{"compound": "InGa2As3", "space_group": "Cm", "system": "+3% shear, axes [100] and [010]", "method": "GGA-PBE", "strain energy [meV per atom]": 2.021, "shear stress [GPa]": 0.850}
{"compound": "Fe2PtNi9", "space_group": "P4/mmm", "system": "+1% uniaxial strain along [100]", "method": "LDA", "net magnetization [Bohr magnetons per atom]": 0.95}